Compound	Space group	Case	Theory	Remark	Result
CoPtNi<sub>2</sub>Al<sub>4</sub>	P4mm	-	PBEsol+SOC	-	magnetization M 0.05 μB per atom
SrTcO<sub>3</sub>	C2/m	indium replacing technetium (In<sub>Tc</sub>), on 1 of 6 sublattice sites	DFT-HSE06	-	calculated maximum bandgap in the neighbourhood of the Fermi energy 1.449 eV; calculated E<sub>LUMO</sub> − E<sub>HOMO</sub> 1.449 eV
rhombohedral perovskite LaNiO<sub>3</sub>	-	vanadium replacing lanthanum, on 1 of 8 sublattice sites	DFT-HSE06	doubtful: the cell isn't fully relaxed	electronic DOS in a window of about ±0.4 eV centered on the Fermi energy 0.003 states/eV per atom; total magnetic moment per cell 10 Bohr magnetons; largest on-site spin moment 1.656 Bohr magnetons
Zr6PdIn	I4/mmm	-	PET-OMat-S (machine-learned potential)	-	bulk modulus K 95 GPa
ScAu2Zn2Ga	P-3m1	-	DFT-r2SCAN	-	a 4.494 Å; cell length c 5.801 Å; volumetric mass density 10.46 g/cm³; mean nearest-neighbor separation 2.697 Å; shortest interatomic contact 2.596 Å
SnMoSe<sub>3</sub>Te	Pm	two-dimensional (2D) nanosheet, 1-layer slab	HSE12s	-	electronic DOS in a window of about ±0.2 eV centered on the Fermi energy 0.189 states/eV per atom
CrNi2	I4/mmm	(001) surface, 21.3 Å film	DFT-PBEsol	-	electronic DOS in a window of about ±0.2 eV centered on the Fermi energy 1.185 states/eV per atom
FrMnBr<sub>3</sub>	P6<sub>3</sub>/mmc	-	DFT-r2SCAN	not the ground state	largest on-site spin moment 4.602 Bohr magnetons
(010)-oriented AgInSeTe surface	Cc	13.3 Å thick layer	DFT-HSE06	-	mean nearest-neighbor separation 2.662 Å; separation of the film's two opposite outermost atomic planes 12.24 Å; shortest interatomic contact 2.576 Å
(100)-oriented MgAuZn<sub>2</sub> surface	I4/mmm	10.1 Å thick layer	DFT-PBEsol	-	surface formation energy 1.14 J/m2
BeZn<sub>3</sub>Te<sub>2</sub>S<sub>2</sub>	Cmm2	-	DFT-r2SCAN	-	mean atomic volume 22.2 A^3/atom
CoAl<sub>5</sub>	I4/mcm	neutral antisite cobalt on the aluminum sublattice (Co<sub>Al</sub>) (9-fold site), periodic cell with 24 atoms	DFT-PBEsol	-	electronic DOS in a window of about ±0.4 eV centered on the Fermi energy 0.427 states/eV per atom
Y2LuScO6	P21/c	(001) surface, 8.6 Å film	DFT-HSE06	-	calculated band gap 4.30 eV
Zr<sub>5</sub>NbB<sub>3</sub>C<sub>2</sub>	C2/m	-	vdW-DF2	doubtful: it includes the strain energy of another functional's geometry	Zr<sub>5</sub>NbC<sub>5</sub>–Zr<sub>5</sub>NbB<sub>5</sub> mixing energy (C2/m endmembers as reference) -32.61 meV per atom
YPd3AuB	P6/mmm	Hf substituting for Y (18-fold site), 1 in 6	DFT-r2SCAN	-	substitution energy E<sub>sub</sub> 1.79 eV
IrCo2	P-6m2	(11-20) surface, 7.8 Å film	DFT-HSE06	not the ground state	electronic DOS in a window of about ±0.2 eV centered on the Fermi energy 0.254 states/eV per atom
(0001)-oriented AuAl surface	P6<sub>3</sub>/mcm	9.5 Å thick layer	DFT-PBEsol	-	electronic DOS in a window of about ±0.2 eV centered on the Fermi energy 0.307 states/eV per atom
VMn<sub>3</sub>Te<sub>8</sub>	-	chromium replacing manganese (Cr<sub>Mn</sub>) in a sheet, on 1 of 9 sublattice sites	DFT-r2SCAN	-	E<sub>vac</sub> − E<sub>F</sub> 5.07 eV
(10-10)-oriented TiPt<sub>2</sub>Ga surface	P6<sub>3</sub>/mmc	7.3 Å thick layer	DFT-PBEsol	-	electronic DOS in a window of about ±0.2 eV centered on the Fermi energy 0.621 states/eV per atom
(101)-oriented Sc<sub>5</sub>MnCu<sub>4</sub> surface	P4/mmm	12.5 Å thick layer	DFT-HSE06	-	electronic DOS in a window of about ±0.2 eV centered on the Fermi energy 0.526 states/eV per atom; degree of spin polarisation around E<sub>F</sub> -6.72 %; largest on-site spin moment 3.838 Bohr magnetons
inverse Heusler Mn2CoGe	F-43m	Fe substituting for Ge, 1 in 8	DFT-r2SCAN	-	total magnetic moment per cell 74.52 Bohr magnetons; largest on-site spin moment 3.822 Bohr magnetons
Ra<sub>2</sub>PbTeO<sub>6</sub>	Fm-3m	bismuth replacing lead (Bi<sub>Pb</sub>), on 1 of 4 sublattice sites	mBEEF	doubtful	substitution energy E<sub>sub</sub> 1.16 eV
Ta<sub>2</sub>W<sub>2</sub>SSe<sub>7</sub>	Pm	scandium replacing tungsten (Sc<sub>W</sub>) (next to 2 S and 4 Se), on 1 of 8 sublattice sites	DFT-HSE06	-	electronic DOS in a window of about ±0.4 eV centered on the Fermi energy 0.266 states/eV per atom
HfZrSe3Te	C2/m	sheet, 2 layers	r²SCAN-L	-	CBM depth below vacuum 5.05 eV